Simulation summary

When oxygen solute at the Σ11[1-10](113) symmetrical tilt grain boundary in face-centered cubic silver (solute concentration at the boundary of 1 atom/0.70 nm²) is calculated with DFT (PBEsol) (remark: the same calculation in r2SCAN missed its lab check), the segregation energy at the most stable site, relative to an interstitial site in bulk Ag (negative = favorable segregation) is -0.63 eV.